Relaxed structures from a DFT study of Ga on In's site at the In core of the 90° Shockley partial in InP (F-43m)

They can include metastable forms and reference structures, such as a clean host or a free molecule. Learned potentials proposed many of the starting structures, and made any amorphous part.

The defect in the dipole's cell (GaIn287P288), relaxed in r2SCAN:
576
Lattice="20.4103 -20.5032 0.021 22.9027 20.5032 -0.0398 0 0 16.707" pbc="T T T"
P 11.416 -10.664 0.022
P 21.136 -7.261 0.001
P 28.302 -7.267 0
In 8.952 -6.358 0.015
In 23.546 -6.398 -0.001
In 30.703 -6.439 0.022
P 30.781 -3.871 0.008
P 37.69 -3.934 -0.001
P 8.854 -3.803 0.015
P 23.694 -3.837 -0.006
In 3.961 -2.977 0.006
In 18.93 -2.983 -0.004
In 1.105 0.428 0.003
In 8.185 0.408 0.039
P 36.876 2.937 -0.008
P 22.067 2.991 -0.012
In 17.336 3.903 0.02
In 24.483 3.866 -0.015
P 17.44 6.444 0.004
P 24.598 6.421 -0.007
P 31.882 6.362 0.038
In 12.669 7.205 -0.005
In 19.829 7.282 -0.004
In 27.019 7.268 -0.001
In 34.306 7.256 -0.007
P 12.655 9.755 -0.002
P 19.838 9.832 0.003
P 27.053 9.829 -0.007
In 15.039 10.616 0.033
In 22.233 10.694 -0.01
In 29.472 10.689 0.007
P 22.18 13.251 -0.016
P 29.441 13.252 -0.015
In 17.388 14.02 -0.004
In 24.585 14.106 -0.022
In 19.635 17.492 -0.032
P 3.53 -0.44 0.067
P 14.934 3.164 0.102
In 31.865 3.783 0.112
P 15.004 13.166 0.088
In 14.548 0.621 0.212
In 33.183 -3.091 0.287
P 33.93 -0.618 0.9
In 12.065 0.629 1.468
P 36.002 -0.63 1.742
P 12.755 -3.712 1.93
In 12.672 -6.29 2.03
P 30.051 -0.501 2.005
In 25.388 0.447 1.99
In 40.844 0.449 2.038
P 11.581 3.116 2.007
In 6.763 3.896 2.033
Ga 13.795 3.944 2.04
In 9.066 7.279 2.03
In 23.22 17.509 2.048
P 22.836 20.056 2.046
P 17.624 -17.505 2.088
In 20.037 -16.646 2.094
P 19.912 -14.092 2.092
P 27.083 -14.06 2.066
In 15.03 -13.262 2.097
In 22.32 -13.24 2.09
P 15.035 -10.682 2.093
P 22.285 -10.683 2.087
P 29.448 -10.682 2.076
In 31.861 -9.911 2.087
In 10.214 -9.757 2.115
In 17.463 -9.819 2.094
In 24.684 -9.822 2.087
P 31.845 -7.371 2.092
P 17.516 -7.251 2.098
P 24.72 -7.266 2.085
P 10.231 -7.171 2.102
In 19.944 -6.402 2.092
In 27.12 -6.423 2.084
P 27.226 -3.864 2.075
P 5.22 -3.815 2.106
P 20.099 -3.842 2.096
In 36.512 -3.143 2.101
In 22.523 -2.967 2.079
In 29.623 -3.043 2.093
In 7.643 -2.912 2.14
In 15.28 -2.918 2.06
P 15.911 -0.433 2.117
P 22.948 -0.426 2.057
In 4.782 0.431 2.132
In 18.284 0.427 2.108
P 4.399 2.978 2.07
P 18.505 2.983 2.083
P 25.705 2.994 2.061
In 35.543 3.723 2.079
In 28.16 3.826 2.071
In 20.895 3.855 2.082
P 13.842 6.321 2.081
P 35.507 6.321 2.068
P 21.005 6.412 2.085
P 28.242 6.393 2.081
In 16.218 7.225 2.091
In 30.676 7.243 2.131
In 23.404 7.281 2.083
P 16.23 9.777 2.114
P 23.435 9.84 2.081
P 30.706 9.824 2.095
In 18.62 10.644 2.092
In 25.846 10.699 2.081
P 18.577 13.201 2.093
P 25.81 13.261 2.071
In 20.963 14.079 2.075
In 28.227 14.129 2.076
P 20.832 16.637 2.057
In 34.224 -6.545 2.221
P 33.032 2.884 2.25
P 7.235 -0.375 2.256
P 34.164 -4.006 2.408
In 32.352 0.415 2.649
P 12.312 -0.405 3.849
In 28.83 0.427 4.037
In 37.083 0.428 3.991
P 14.854 3.038 3.998
In 11.642 -2.873 4.085
P 26.446 -0.439 4.129
P 39.561 -0.438 4.056
P 36.848 2.972 4.149
P 7.914 3.105 4.125
In 17.271 3.836 4.137
In 39.289 3.841 4.13
In 10.312 3.939 4.086
P 10.258 6.48 4.118
In 12.667 7.246 4.144
P 24.434 16.649 4.141
In 19.635 17.525 4.132
P 21.23 -17.517 4.18
In 23.633 -16.66 4.183
P 16.275 -14.102 4.18
P 23.507 -14.106 4.178
In 25.902 -13.251 4.172
In 18.697 -13.243 4.179
P 11.42 -10.676 4.194
P 18.675 -10.683 4.177
P 25.853 -10.699 4.174
In 28.25 -9.874 4.168
In 13.834 -9.762 4.172
In 21.09 -9.829 4.176
P 21.139 -7.27 4.175
P 28.248 -7.332 4.174
P 13.86 -7.177 4.151
In 30.661 -6.6 4.186
In 16.311 -6.358 4.183
In 23.544 -6.402 4.171
In 9.03 -6.232 4.193
P 30.641 -4.075 4.165
P 37.701 -3.907 4.203
P 16.432 -3.794 4.189
P 23.686 -3.846 4.166
P 9.064 -3.626 4.198
In 3.936 -2.989 4.184
In 18.9 -2.962 4.178
In 26.091 -2.986 4.161
P 3.534 -0.446 4.175
P 19.364 -0.432 4.236
In 1.131 0.434 4.15
In 14.7 0.45 4.164
In 21.793 0.437 4.176
P 29.355 2.948 4.183
P 22.082 2.989 4.165
In 24.5 3.858 4.154
P 17.406 6.391 4.178
P 24.615 6.42 4.164
P 31.879 6.354 4.243
In 19.8 7.249 4.17
In 34.309 7.241 4.163
In 27.034 7.282 4.165
P 12.648 9.793 4.161
P 19.824 9.805 4.176
P 27.079 9.851 4.164
In 15.048 10.605 4.208
In 22.219 10.677 4.169
In 29.501 10.736 4.174
P 22.171 13.235 4.162
P 29.508 13.317 4.158
In 17.391 14.039 4.186
In 24.574 14.094 4.156
In 31.848 3.775 4.332
P 15.024 13.145 4.262
In 8.364 0.581 4.385
In 32.926 -3.128 4.487
P 32.253 -0.637 5.126
In 10.847 0.587 5.659
P 30.174 -0.634 5.948
P 36.12 -0.503 6.136
In 40.817 0.434 6.146
In 29.584 -3.129 6.238
In 25.359 0.461 6.246
P 11.433 3.036 6.173
P 18.453 2.985 6.234
In 20.866 3.84 6.239
In 6.78 3.883 6.242
In 13.82 3.861 6.181
In 28.126 3.856 6.245
P 13.836 6.415 6.237
In 9.069 7.273 6.218
In 23.399 7.266 6.25
P 25.8 13.243 6.242
In 20.97 14.094 6.248
In 28.215 14.106 6.24
P 20.831 16.654 6.225
In 23.22 17.524 6.227
P 22.847 20.074 6.194
P 17.601 -17.516 6.261
In 20.021 -16.659 6.266
P 19.902 -14.101 6.27
P 27.086 -14.07 6.271
In 15.072 -13.218 6.268
In 22.312 -13.25 6.268
P 15.052 -10.651 6.256
P 22.276 -10.691 6.268
P 29.451 -10.683 6.258
In 31.861 -9.899 6.276
In 10.217 -9.762 6.281
In 17.479 -9.808 6.264
In 24.676 -9.83 6.26
P 31.847 -7.354 6.294
P 24.706 -7.276 6.263
P 10.231 -7.175 6.278
P 17.528 -7.248 6.257
In 27.108 -6.451 6.264
In 19.954 -6.401 6.262
In 12.671 -6.29 6.262
P 27.19 -3.897 6.261
P 5.199 -3.844 6.262
P 20.105 -3.846 6.256
P 12.74 -3.705 6.266
In 36.504 -3.051 6.274
In 22.528 -2.975 6.258
In 7.611 -2.919 6.264
In 15.242 -2.886 6.289
P 6.988 -0.431 6.317
P 22.954 -0.437 6.263
In 4.621 0.426 6.297
In 18.111 0.438 6.301
P 4.399 2.986 6.251
P 25.686 3.005 6.254
In 35.636 3.847 6.279
P 20.995 6.401 6.256
P 28.232 6.415 6.262
P 35.556 6.407 6.254
In 16.23 7.244 6.269
In 30.663 7.269 6.307
P 16.241 9.794 6.296
P 23.431 9.827 6.254
P 30.701 9.842 6.27
In 18.633 10.647 6.265
In 25.842 10.683 6.251
P 18.591 13.199 6.265
In 34.235 -6.536 6.365
P 15.642 -0.342 6.392
P 33.217 2.941 6.431
P 34.189 -3.991 6.484
In 33.841 0.464 6.821
P 10.572 -0.434 8.033
In 29.128 0.433 8.192
In 37.358 0.405 8.169
In 25.898 -13.205 8.344
P 25.875 -10.655 8.348
In 28.279 -9.823 8.344
P 13.893 -7.222 8.327
In 16.331 -6.38 8.346
P 16.477 -3.823 8.337
P 23.694 -3.836 8.35
In 18.926 -2.979 8.348
In 26.101 -2.96 8.343
In 11.269 -2.901 8.26
P 39.743 -0.452 8.28
P 19.356 -0.445 8.339
P 26.642 -0.432 8.261
In 21.761 0.444 8.326
P 36.878 2.938 8.346
P 7.937 2.982 8.321
P 22.055 2.993 8.335
P 29.388 2.976 8.312
P 14.991 3.115 8.313
In 10.298 3.894 8.274
In 17.368 3.9 8.344
In 24.475 3.866 8.336
In 39.293 3.856 8.324
P 10.255 6.441 8.301
P 24.596 6.421 8.346
In 12.657 7.245 8.325
In 19.83 7.283 8.347
In 34.306 7.256 8.346
P 12.649 9.787 8.338
P 27.051 9.828 8.346
In 22.236 10.695 8.343
P 29.439 13.249 8.338
P 22.182 13.252 8.337
In 17.39 14.025 8.349
In 24.586 14.107 8.331
P 24.453 16.663 8.314
In 19.636 17.495 8.321
P 21.225 -17.518 8.355
In 23.626 -16.658 8.356
P 16.28 -14.088 8.361
P 23.513 -14.098 8.355
In 18.701 -13.233 8.361
P 11.416 -10.664 8.375
P 18.674 -10.671 8.359
In 13.842 -9.792 8.352
In 21.09 -9.821 8.356
P 21.136 -7.26 8.357
P 28.304 -7.268 8.353
In 8.95 -6.363 8.369
In 23.546 -6.398 8.354
In 30.706 -6.443 8.371
P 30.783 -3.874 8.36
P 37.691 -3.93 8.352
P 8.85 -3.809 8.367
In 3.962 -2.976 8.359
P 3.531 -0.438 8.42
In 1.107 0.429 8.356
In 8.183 0.407 8.389
P 17.441 6.444 8.357
P 31.882 6.362 8.392
In 27.017 7.267 8.352
P 19.841 9.834 8.356
In 15.042 10.624 8.384
In 29.471 10.687 8.36
P 15.005 13.173 8.44
In 14.54 0.603 8.543
In 31.864 3.782 8.466
In 33.184 -3.091 8.64
P 33.931 -0.618 9.253
In 12.055 0.595 9.82
P 36.003 -0.628 10.095
P 12.751 -3.713 10.283
In 25.383 0.447 10.343
P 17.628 -17.503 10.442
In 20.042 -16.646 10.447
P 19.914 -14.091 10.445
P 27.084 -14.061 10.419
In 22.322 -13.241 10.444
P 15.035 -10.68 10.446
P 22.287 -10.684 10.441
P 29.449 -10.681 10.429
In 31.86 -9.904 10.441
In 17.462 -9.813 10.447
In 24.688 -9.824 10.441
P 31.845 -7.365 10.446
P 24.722 -7.268 10.439
In 19.942 -6.398 10.445
In 27.122 -6.424 10.437
In 12.671 -6.291 10.384
P 27.228 -3.865 10.428
P 20.095 -3.837 10.449
In 22.52 -2.964 10.432
In 29.626 -3.048 10.446
In 15.277 -2.917 10.412
P 30.052 -0.504 10.358
P 22.942 -0.423 10.409
In 40.846 0.451 10.393
P 4.395 2.978 10.424
P 11.428 3.039 10.366
P 18.497 2.986 10.435
P 25.697 2.995 10.415
In 35.544 3.724 10.433
In 28.154 3.825 10.425
In 6.759 3.895 10.385
In 13.788 3.942 10.399
In 20.89 3.856 10.435
P 35.507 6.321 10.422
P 21.003 6.412 10.438
P 28.24 6.392 10.434
P 13.842 6.475 10.434
In 9.066 7.279 10.382
In 16.246 7.264 10.446
In 23.403 7.282 10.437
P 23.436 9.841 10.435
P 30.705 9.823 10.449
In 18.635 10.663 10.446
In 25.846 10.7 10.434
P 18.584 13.215 10.447
P 25.811 13.261 10.424
In 20.97 14.087 10.429
In 28.227 14.13 10.43
P 20.836 16.644 10.41
In 23.223 17.513 10.402
P 22.839 20.06 10.4
In 15.03 -13.26 10.451
In 10.214 -9.759 10.469
P 10.23 -7.173 10.456
P 17.512 -7.244 10.451
P 5.221 -3.813 10.459
In 36.512 -3.141 10.455
In 7.645 -2.912 10.494
P 15.901 -0.429 10.468
In 4.783 0.432 10.485
In 18.276 0.429 10.46
In 30.674 7.242 10.484
P 16.245 9.809 10.468
In 34.225 -6.542 10.575
P 7.237 -0.374 10.608
P 33.032 2.884 10.603
P 34.165 -4.003 10.762
In 32.352 0.414 11.003
P 12.32 -0.414 12.212
In 37.083 0.428 12.345
In 11.643 -2.879 12.443
P 39.562 -0.436 12.409
In 28.83 0.426 12.389
P 21.235 -17.516 12.536
In 23.639 -16.66 12.541
P 16.276 -14.101 12.533
P 23.509 -14.106 12.533
In 25.905 -13.254 12.527
In 18.698 -13.242 12.531
P 11.42 -10.675 12.548
P 18.676 -10.681 12.529
P 25.856 -10.701 12.528
In 28.253 -9.875 12.523
In 13.833 -9.76 12.526
In 21.091 -9.829 12.528
P 21.139 -7.269 12.526
P 28.249 -7.332 12.528
P 13.859 -7.175 12.506
In 30.664 -6.604 12.545
In 16.309 -6.351 12.538
In 23.544 -6.402 12.523
In 9.029 -6.232 12.547
P 30.643 -4.078 12.521
P 16.426 -3.786 12.548
P 23.686 -3.845 12.518
In 3.937 -2.987 12.538
In 18.896 -2.958 12.532
In 26.091 -2.986 12.513
P 3.537 -0.444 12.529
P 26.445 -0.439 12.48
In 1.133 0.436 12.505
In 14.714 0.411 12.549
In 21.788 0.44 12.53
P 29.353 2.947 12.534
P 14.914 2.983 12.494
P 22.07 2.992 12.525
P 36.849 2.972 12.502
P 7.881 3.105 12.496
In 17.304 3.833 12.518
In 39.29 3.842 12.483
In 10.271 3.94 12.465
In 24.491 3.858 12.51
P 17.408 6.392 12.533
P 24.613 6.42 12.518
P 10.257 6.481 12.473
In 34.309 7.241 12.517
In 12.655 7.284 12.523
In 19.801 7.251 12.525
In 27.032 7.282 12.519
P 12.642 9.823 12.529
P 19.827 9.807 12.529
P 27.078 9.851 12.518
In 22.222 10.678 12.524
In 29.5 10.735 12.528
P 22.173 13.236 12.516
P 29.508 13.317 12.512
In 17.392 14.043 12.541
In 24.575 14.095 12.51
P 24.436 16.651 12.495
In 19.636 17.527 12.486
P 37.701 -3.904 12.557
P 9.064 -3.627 12.553
P 19.359 -0.427 12.589
P 31.878 6.354 12.596
In 15.05 10.612 12.564
P 15.026 13.152 12.617
In 8.362 0.587 12.737
In 31.847 3.774 12.685
In 32.927 -3.128 12.842
P 32.253 -0.638 13.48
In 10.846 0.59 14.013
P 30.174 -0.634 14.301
P 36.12 -0.503 14.49
In 40.816 0.434 14.5
P 11.435 3.039 14.53
P 22.847 20.074 14.547
P 17.601 -17.516 14.615
In 20.021 -16.659 14.62
P 19.902 -14.101 14.623
P 27.085 -14.068 14.63
In 15.072 -13.218 14.621
In 22.312 -13.25 14.621
P 15.052 -10.651 14.609
P 22.276 -10.691 14.62
P 29.451 -10.682 14.615
In 10.217 -9.761 14.635
In 17.479 -9.808 14.616
In 24.676 -9.83 14.612
P 24.706 -7.275 14.615
P 10.231 -7.175 14.632
P 17.528 -7.248 14.609
In 27.108 -6.451 14.617
In 19.953 -6.401 14.614
In 12.671 -6.29 14.619
P 27.19 -3.897 14.613
P 5.2 -3.843 14.617
P 20.105 -3.845 14.607
P 12.739 -3.705 14.628
In 29.583 -3.129 14.592
In 36.504 -3.052 14.629
In 22.528 -2.975 14.609
In 7.612 -2.918 14.619
P 22.954 -0.437 14.614
In 25.359 0.461 14.598
P 4.398 2.985 14.617
P 18.451 2.986 14.628
P 25.686 3.005 14.605
In 20.865 3.841 14.612
In 35.636 3.846 14.632
In 6.779 3.884 14.623
In 13.823 3.858 14.619
In 28.126 3.856 14.596
P 13.837 6.413 14.594
P 20.996 6.401 14.612
P 28.232 6.416 14.615
P 35.556 6.407 14.607
In 16.23 7.245 14.624
In 9.069 7.275 14.575
In 23.399 7.267 14.605
P 16.241 9.794 14.65
P 23.431 9.827 14.609
P 30.701 9.843 14.623
In 18.633 10.647 14.618
In 25.842 10.683 14.606
P 18.591 13.199 14.619
P 25.801 13.243 14.597
In 20.97 14.094 14.601
In 28.216 14.107 14.594
P 20.831 16.654 14.578
In 23.22 17.524 14.58
In 31.861 -9.9 14.653
P 31.847 -7.355 14.658
In 34.235 -6.536 14.722
In 15.243 -2.892 14.662
P 6.992 -0.43 14.672
In 4.623 0.426 14.653
In 18.118 0.438 14.664
In 30.662 7.269 14.66
P 34.189 -3.991 14.839
P 15.653 -0.35 14.781
P 33.217 2.94 14.784
In 33.841 0.464 15.175
P 10.58 -0.415 16.399
In 29.128 0.435 16.544
In 37.357 0.404 16.523
In 11.272 -2.887 16.622
P 39.742 -0.454 16.633
P 26.643 -0.432 16.613
In 10.332 3.897 16.646
P 21.221 -17.52 16.71
In 23.62 -16.658 16.715
P 16.279 -14.089 16.714
P 23.511 -14.098 16.71
In 18.7 -13.234 16.713
In 25.895 -13.202 16.7
P 18.673 -10.673 16.71
P 25.872 -10.653 16.702
In 13.843 -9.794 16.705
In 21.09 -9.821 16.708
In 28.276 -9.822 16.699
P 13.894 -7.224 16.682
In 16.334 -6.387 16.703
P 16.483 -3.833 16.699
In 26.101 -2.96 16.695
P 19.366 -0.45 16.697
In 21.768 0.442 16.682
P 7.967 2.985 16.692
P 29.389 2.977 16.664
In 39.292 3.855 16.677
P 10.255 6.442 16.656
P 24.452 16.662 16.668
